ATS-type SiO2 at 365 K and 8 bar, 10% CF4 in N2, emptied to 0.02 bar by VASP (rev-vdW-DF2) -> working capacity ΔN 0.323 mmol/g
cancrinite-type AlPO4 at 3.6 bar and 360 K, CF4/N2 mixture with 10% CF4, desorption pressure 0.02 bar by our DFT code (PBE-D4) -> working capacity ΔN 0.508 mmol/g